Calculated properties

| formula | space group | functional | result |
|---|---|---|---|
| Ti3C2 | C2/m | r2SCAN | ε1 at 633 nm 3.3; imaginary part of the dielectric function at 633 nm 16 |
| La2Nb2O5S2 | I4/mmm | r2SCAN | O 2p orbital occupancy per atom 4.8; occupied O 2p band centre relative to EF -5.90 eV; S 3p orbital occupancy per atom 4.7; occupied S 3p band centre relative to EF -4.08 eV |
| Tl3UI2F6 | C2/m | r2SCAN+U | mh at 3° to [001] 0.38 m_0; effective mass of holes in the b direction 0.54 m_0; effective hole mass along a direction tilted 3° from the normal to the b–c plane 6.8 m_0 |
| MgAs2S4 | C2/m | r2SCAN+rVV10 | modulus of elasticity in shear 20.4 GPa; modulus of elasticity in tension 48.9 GPa; Poisson's ratio σ 0.20; crystal density 3.31 g/cm3; bulk modulus 21.9 GPa; universal anisotropy 2.1 |